Simulation summary

formula; space group; theory; remark; result
Co4Mn11O24; Pmn2_1; r²SCAN+U; -; E_form -1.81 eV per atom
palladium selenate; C2/c; r²SCAN; -; "ρ 4.49 g/cm^3; decomposition energy (negative if stable) 77 meV atom⁻¹; cohesive energy per atom 3.55 eV per atom"
Ge2LiO6Sc; R3; r²SCAN; -; "ρ 4.87 g/cm^3; cohesive energy per atom 5.46 eV per atom"
CrO5Ti2; C2/c; r²SCAN; -; "ρ 4.56 g/cm^3; decomposition energy (negative if stable) 9 meV atom⁻¹; cohesive energy per atom 6.38 eV per atom; DOS(EF) 0.25 per eV per atom"
Mn2Si2U; I4/mmm; r²SCAN; -; "highest magnetic moment on any atom 3.20 μB; saturation magnetisation μ_0M_s 0.00 T; unsigned degree of spin polarisation at EF 0.0 %; energy advantage of parallel spin alignment over the best alternative arrangement -89 meV per magnetic atom"
CaFeF6; P-1; r²SCAN+U; the magnetic order is undecided; "highest magnetic moment on any atom 3.29 μB; saturation magnetisation μ_0M_s 0.42 T; energy advantage of parallel spin alignment over the best alternative arrangement 0.0 meV per magnetic atom"
AuPt3; Pm-3m; r²SCAN+rVV10; -; "ρ 20.84 g/cm^3; decomposition energy (negative if stable) 49 meV atom⁻¹; cohesive energy per atom 5.50 eV per atom; DOS(EF) 0.83 per eV per atom"
PdHg; Cmcm; r²SCAN; -; net magnetization 0.00 μB/atom